formula	method	ideal work of separation [J/m^2]	Wad (capped at 2γ_metal) [J/m^2]	Young's contact angle [degrees]	interface spacing [Å]
calcium(001) on top of dititanium nitride (110)	r²SCAN+rVV10	1.71	1.10	0	1.68